Simulation summary

Q: What does r2SCAN+rVV10 give for trigonal TiY4Sb5 (P-3m1) (remark: the magnetic order is undecided)?
A: The magnetization M is 0.1 μB per atom.

Task: estimate the r2SCAN+rVV10 result for orthorhombic Zn3Cu2S4 (Cmm2).
Answer: magnetization M 0.0 μB per atom